Computed values

Crystal; System; Method; Remark; Initial-state O 1s binding energy relative to the average for oxygen in the defect-free film [eV]; Initial-state O 1s core-level shift (CLS) from the same atom's binding energy in the pristine structure [eV]
InGaZnO4 in the amorphous phase; "O atom (bonded to 2 In, 1 Ga and 1 Zn; 3.54 Å from the defect) at an O vacancy (charge 0; the missing O was bonded to 2 In and 2 Ga; nearest metals In at 1.6 Å, Ga at 2.0 Å, Ga at 2.4 Å, In at 2.6 Å and Zn at 2.9 Å)"; r2SCAN; "not checked against measurements; a learned potential made the glass; with the core hole its sign may differ"; 0.05; 0.04